Within r2SCAN, of the electrons alone, at long wavelengths, m-HfO2 is found to have a refractive index of 2.131 and a birefringence of 0.083. Experiment gives HfO2 (monoclinic, P21/c) a refractive index of 1.88 (film, at 630 nm, sputtered 120 min, 410 nm thick, spectrophotometry).